HSE run on Lu3NbO7 (Pnma, no. 62) finished: V/N = 12.8 Å³ per atom
rVV10 run on C7BrF4N (Pna21, no. 33) finished: effective mass of electrons = 2.84 m₀
GGA-PBEsol run on Ag2ZnSiS4 (I-4) finished: static dielectric constant = 9.3
r2SCAN+rVV10 run on Hf2B3 (Cmcm, no. 63) finished: V/N = 11.0 Å³ per atom